Computed values

According to binary-encounter-Bethe (BEB) theory on G0W0 levels//ωB97X-D3(BJ), gaseous Cu(thd) (name: (2,2,6,6-tetramethyl-3,5-heptanedionato)copper) (remark: not checked against measurements) has a total ionization cross section at an incident electron energy of 50 eV of 34.2 Å², a total ionization cross section at an incident electron energy of 70 eV of 36.8 Å², a total ionization cross section at an incident electron energy of 100 eV of 36.5 Å², a total ionization cross section at an incident electron energy of 200 eV of 30.2 Å², a total ionization cross section at an incident electron energy of 500 eV of 18.5 Å² and a total ionization cross section at an incident electron energy of 1000 eV of 11.5 Å². According to binary-encounter-Bethe (BEB) theory on G0W0 levels//ωB97X-D3(BJ), gaseous Fe(CO)2 (name: dicarbonyliron) (remark: not checked against measurements) has a total ionization cross section at an incident electron energy of 50 eV of 9.56 Å², a total ionization cross section at an incident electron energy of 70 eV of 10.6 Å², a total ionization cross section at an incident electron energy of 100 eV of 10.9 Å², a total ionization cross section at an incident electron energy of 200 eV of 9.56 Å², a total ionization cross section at an incident electron energy of 500 eV of 6.21 Å² and a total ionization cross section at an incident electron energy of 1000 eV of 3.93 Å². At the binary-encounter-Bethe (BEB) theory on G0W0 levels//ωB97X-D3(BJ) level, gaseous WMe4 (name: tetramethyltungsten) (remark: not checked against measurements) shows a total ionization cross section at an incident electron energy of 50 eV of 20.1 Å², a total ionization cross section at an incident electron energy of 70 eV of 20.7 Å², a total ionization cross section at an incident electron energy of 100 eV of 19.7 Å², a total ionization cross section at an incident electron energy of 200 eV of 15.2 Å², a total ionization cross section at an incident electron energy of 500 eV of 8.75 Å² and a total ionization cross section at an incident electron energy of 1000 eV of 5.26 Å². According to binary-encounter-Bethe (BEB) theory on G0W0 levels//ωB97X-D3(BJ), gaseous Ni(allyl) (name: (allyl)nickel) (remark: not checked against measurements) has a total ionization cross section at an incident electron energy of 50 eV of 12.5 Å², a total ionization cross section at an incident electron energy of 70 eV of 13.3 Å², a total ionization cross section at an incident electron energy of 100 eV of 13.3 Å², a total ionization cross section at an incident electron energy of 200 eV of 11.2 Å², a total ionization cross section at an incident electron energy of 500 eV of 7.18 Å² and a total ionization cross section at an incident electron energy of 1000 eV of 4.54 Å². At the binary-encounter-Bethe (BEB) theory on G0W0 levels//ωB97X-D3(BJ) level, gaseous MoCpH (name: (cyclopentadienyl)hydridomolybdenum) (remark: not checked against measurements; a ground state's spin is unsure) shows a total ionization cross section at an incident electron energy of 50 eV of 19.0 Å², a total ionization cross section at an incident electron energy of 70 eV of 19.6 Å², a total ionization cross section at an incident electron energy of 100 eV of 18.7 Å², a total ionization cross section at an incident electron energy of 200 eV of 14.5 Å², a total ionization cross section at an incident electron energy of 500 eV of 8.42 Å² and a total ionization cross section at an incident electron energy of 1000 eV of 5.08 Å². At the binary-encounter-Bethe (BEB) theory on G0W0 levels//ωB97X-D3(BJ) level, gaseous Zn(EtCp) (name: (ethylcyclopentadienyl)zinc) (remark: not checked against measurements) shows a total ionization cross section at an incident electron energy of 50 eV of 19.8 Å², a total ionization cross section at an incident electron energy of 70 eV of 20.8 Å², a total ionization cross section at an incident electron energy of 100 eV of 20.3 Å², a total ionization cross section at an incident electron energy of 200 eV of 16.5 Å², a total ionization cross section at an incident electron energy of 500 eV of 10.0 Å² and a total ionization cross section at an incident electron energy of 1000 eV of 6.21 Å². At the binary-encounter-Bethe (BEB) theory on Hartree-Fock orbitals with an ωB97M-V threshold level, gaseous W(CO)4(PMe3) (name: tetracarbonyl(trimethylphosphine)tungsten) (remark: not checked against measurements) shows a total ionization cross section at an incident electron energy of 50 eV of 26.1 Å², a total ionization cross section at an incident electron energy of 70 eV of 28.0 Å², a total ionization cross section at an incident electron energy of 100 eV of 27.7 Å², a total ionization cross section at an incident electron energy of 200 eV of 22.5 Å², a total ionization cross section at an incident electron energy of 500 eV of 13.5 Å² and a total ionization cross section at an incident electron energy of 1000 eV of 8.26 Å². At the binary-encounter-Bethe (BEB) theory on Hartree-Fock orbitals with an ωB97M-V threshold level, gaseous Cu(acac)(C2Me2) (name: (acetylacetonato)(2-butyne)copper) (remark: not checked against measurements) shows a total ionization cross section at an incident electron energy of 50 eV of 22.1 Å², a total ionization cross section at an incident electron energy of 70 eV of 24.5 Å², a total ionization cross section at an incident electron energy of 100 eV of 24.8 Å², a total ionization cross section at an incident electron energy of 200 eV of 21.2 Å², a total ionization cross section at an incident electron energy of 500 eV of 13.3 Å² and a total ionization cross section at an incident electron energy of 1000 eV of 8.35 Å². According to binary-encounter-Bethe (BEB) theory on G0W0 levels//ωB97X-D3(BJ), gaseous Sc(OMe) (name: methoxoscandium) (remark: not checked against measurements) has a total ionization cross section at an incident electron energy of 50 eV of 10.0 Å², a total ionization cross section at an incident electron energy of 70 eV of 10.2 Å², a total ionization cross section at an incident electron energy of 100 eV of 9.71 Å², a total ionization cross section at an incident electron energy of 200 eV of 7.59 Å², a total ionization cross section at an incident electron energy of 500 eV of 4.45 Å² and a total ionization cross section at an incident electron energy of 1000 eV of 2.70 Å². At the binary-encounter-Bethe (BEB) theory on G0W0 levels//ωB97X-D3(BJ) level, gaseous Co(NMe2)2 (name: bis(dimethylamido)cobalt) (remark: not checked against measurements) shows a total ionization cross section at an incident electron energy of 50 eV of 20.5 Å², a total ionization cross section at an incident electron energy of 70 eV of 21.8 Å², a total ionization cross section at an incident electron energy of 100 eV of 21.4 Å², a total ionization cross section at an incident electron energy of 200 eV of 17.5 Å², a total ionization cross section at an incident electron energy of 500 eV of 10.7 Å² and a total ionization cross section at an incident electron energy of 1000 eV of 6.61 Å². According to binary-encounter-Bethe (BEB) theory on Hartree-Fock orbitals with an ωB97M-V threshold, gaseous Al(OH)(Me-amd)2 (name: bis(N,N'-dimethylacetamidinato)(hydroxo)aluminium) (remark: not checked against measurements) has a total ionization cross section at an incident electron energy of 50 eV of 30.3 Å², a total ionization cross section at an incident electron energy of 70 eV of 32.6 Å², a total ionization cross section at an incident electron energy of 100 eV of 32.1 Å², a total ionization cross section at an incident electron energy of 200 eV of 25.8 Å², a total ionization cross section at an incident electron energy of 500 eV of 15.3 Å² and a total ionization cross section at an incident electron energy of 1000 eV of 9.29 Å². According to binary-encounter-Bethe (BEB) theory on G0W0 levels//ωB97X-D3(BJ), gaseous SiMe2(NH2) (name: amidodimethylsilicon) (remark: not checked against measurements) has a total ionization cross section at an incident electron energy of 50 eV of 12.7 Å², a total ionization cross section at an incident electron energy of 70 eV of 13.1 Å², a total ionization cross section at an incident electron energy of 100 eV of 12.5 Å², a total ionization cross section at an incident electron energy of 200 eV of 9.64 Å², a total ionization cross section at an incident electron energy of 500 eV of 5.53 Å² and a total ionization cross section at an incident electron energy of 1000 eV of 3.32 Å².